Formula & Case & Theory & Interatomic separation r(Ge-Si) for the 4 Si atoms closest to Ge [Å] & Ge–Si stretching force constant for the 4 nearest Si neighbors [eV/Å²] \\
\hline
zincblende Ge0.5Si0.5 & site disorder neglected & r2SCAN & 2.40 & 7.3 \\